1. Sc2Pt2In intermetallic [P4/mbm, no. 127]: PBEsol D(E) averaged from about 0.4 eV below to about 0.4 eV above E_F 0.625 states/eV per atom
2. B11 TiAu [P4/nmm], In substituting for Ti, 1 in 16: r2SCAN D(E) averaged from about 0.4 eV below to about 0.4 eV above E_F 0.588 states/eV per atom
3. barium molybdenum oxide (BaMoO3) [R-3m, no. 166], neutral oxygen vacancy defect (site 2 of 2), simulation box of 30 atoms: r2SCAN (remark: doubtful) D(E) averaged from about 0.4 eV below to about 0.4 eV above E_F 0.291 states/eV per atom, electron spin polarization in an energy window around E_F 25.54 %, total magnetic moment per cell 2.204 μB, largest local spin magnetic moment μ_spin 0.816 μB
4. Mg8Pd2Sn3 [Cmmm]: r2SCAN+rVV10 D(E) averaged from about 0.4 eV below to about 0.4 eV above E_F 0.303 states/eV per atom
5. lanthanum aluminum silicide (LaAl2Si2) [I4/mmm, no. 139], neutral lanthanum vacancy defect, simulation box of 45 atoms: HSE06 D(E) averaged from about 0.4 eV below to about 0.4 eV above E_F 0.337 states/eV per atom
6. Fe2NiB [Pnma]: TASK D(E) averaged from about 0.4 eV below to about 0.4 eV above E_F 0.527 states/eV per atom, electron spin polarization in an energy window around E_F -48.22 %, largest local spin magnetic moment μ_spin 2.574 μB
7. Hf3Ta2Ga3 intermetallic [P-31m, no. 162], neutral gallium vacancy defect, simulation box of 48 atoms: HSE06 D(E) averaged from about 0.4 eV below to about 0.4 eV above E_F 0.400 states/eV per atom
8. titanium molybdenum tantalum sulfide (TiMo2TaS8) [P-6m2, no. 187], neutral molybdenum vacancy defect, simulation box of 36 atoms: r2SCAN+rVV10 (remark: doubtful) D(E) averaged from about 0.4 eV below to about 0.4 eV above E_F 0.341 states/eV per atom